formula  space group  system  method  result
Hf2ZrSSe5  P3m1  +1.6% biaxial strain in the (0001) plane  hybrid DFT (HSE06)  theoretical lowest direct bandgap 1.607 eV
ordered MoS<sub>1.75</sub>Se<sub>0.25</sub>  No. 8  +1% uniaxial strain along [010]  HSE06@PBE  theoretical band gap 1.32 eV